First-principles data

| Formula | System | Functional | Remark | Energy of the highest filled state with respect to the polar Pca2_1 phase's, with the anions as the alignment reference [eV] | Lowest unoccupied level relative to that of the polar Pca21 phase, aligned at the anions [eV] |
|---|---|---|---|---|---|
| Pr:HfO2 in the antipolar Pbca phase, 6.25 cation% Pr, with compensating V_O on 1.56% of O sites | zero external stress, random alloy modelled by one Hf30Pr2O63 SQS | HSE06 on r2SCAN+rVV10 geometries | not checked against measurements; 4f levels left out | -0.08 | 0.65 |
| silicon and titanium co-doped HfO2, antipolar orthorhombic phase (Pbca), at 3.12% and 3.12% of cation sites, respectively | zero external stress, random alloy modelled by one Hf30SiTiO64 SQS | HSE06 on r2SCAN+rVV10 geometries | not checked against measurements | 0.07 | 0.05 |
| Hf0.75Zr0.25O2 in the orthorhombic Pbcn structure with 6.25% Al on the cation sublattice and 1.56% charge-compensating vacancies on the O sublattice | zero external stress, random alloy modelled by one Hf23Zr7Al2O63 SQS | HSE06 on r2SCAN+rVV10 geometries | not checked against measurements | -0.26 | -0.05 |
| tetragonal P42/nmc ZrO2 co-doped with V on 12.5% of cation sites and N on 6.25% of anion sites | zero external stress, random alloy modelled by one Zr28V4O60N4 SQS | HSE06 on r2SCAN+rVV10 geometries | not checked against measurements; the polar phase is strongly distorted; a more distorted form of the stress-free polar phase is lower; the tetragonal cell is distorted, and is tetragonal only on average | -0.03 | -0.12 |
| Mg:Hf0.75Zr0.25O2 in the antipolar Pbca phase, 3.12 cation% Mg, with compensating V_O on 1.56% of O sites | zero external stress, random alloy modelled by one Hf23Zr8MgO63 SQS | HSE06 on r2SCAN+rVV10 geometries | not checked against measurements | -0.10 | 0.16 |
| tetragonal P42/nmc ZrO2 co-doped with Y on 3.12% of cation sites and Cl on 1.56% of anion sites | zero external stress, random alloy modelled by one Zr31YO63Cl SQS | HSE06 on r2SCAN+rVV10 geometries | not checked against measurements | -0.03 | 0.18 |
| ZrO2:Y,Ge (antipolar Pbca, Y = 12.5% of cations, Ge = 6.25% of cations, compensating V_O = 3.12% of O sites) | zero external stress, random alloy modelled by one Zr26Y4Ge2O62 SQS | HSE06 on r2SCAN+rVV10 geometries | not checked against measurements; the polar phase is strongly distorted | -0.10 | -0.20 |
| tetragonal (P42/nmc) HfO2 with Mg on 3.12% of the cation sites and Mo on 3.12% of the cation sites | stress-free, one quasi-random Hf30MgMoO64 cell | HSE06 on r2SCAN+rVV10 geometries | not checked against measurements | -0.16 | 0.41 |
| monoclinic (P21/c) ZrO2 with Y on 6.25% of the cation sites and Cl on 3.12% of the anion sites | stress-free, one quasi-random Zr30Y2O62Cl2 cell | HSE06 on r2SCAN+rVV10 geometries | not checked against measurements | 0.00 | -0.18 |
| tetragonal (P42/nmc) Hf0.5Zr0.5O2 with Sc on 3.12% of the cation sites and P on 3.12% of the cation sites | stress-free, one quasi-random Hf15Zr15ScPO64 cell | HSE06 on r2SCAN+rVV10 geometries | not checked against measurements | -0.25 | 0.13 |
| barium and tantalum co-doped tetragonal-phase HfO2 (P42/nmc), at 6.25% and 12.5% of cation sites, respectively | zero external stress, random alloy modelled by one Hf26Ta4Ba2O64 SQS | HSE06 on r2SCAN+rVV10 geometries | not checked against measurements; the tetragonal cell is distorted, and is tetragonal only on average | -0.48 | -0.07 |
| scandium and vanadium co-doped HfO2, antipolar orthorhombic phase (Pbca), at 6.25% and 6.25% of cation sites, respectively | zero external stress, random alloy modelled by one Hf28Sc2V2O64 SQS | HSE06 on r2SCAN+rVV10 geometries | not checked against measurements | -0.09 | -0.09 |
| t-phase ZrO2 (P42/nmc) anion-doped with S on 1.56% of the anion sublattice | Zr32O63S supercell, cell shape and volume relaxed to zero stress | HSE06 on r2SCAN+rVV10 geometries | not checked against measurements | -0.04 | 0.18 |
| non-polar orthorhombic (Pbcn) HfO2 with Ba on 6.25% of the cation sites and Nb on 12.5% of the cation sites | stress-free, one quasi-random Hf26Nb4Ba2O64 cell | HSE06 on r2SCAN+rVV10 geometries | not checked against measurements | -0.65 | 0.06 |